silicon telluride (space group #15) (scheme: MBD, parts: chains) was studied in HSE06+TS, where its interchain binding energy (HSE06+TS) equals 168 meV/Å.